Simulation summary

## monoclinic In1 Sc1 Se4 Zn1 (space group C2/c, No. 15)
r²SCAN+rVV10 results
D_calc: 5.10 g cm⁻³
energy relative to the most stable decomposition products: 63 meV/atom
E_coh per atom: 3.89 eV atom⁻¹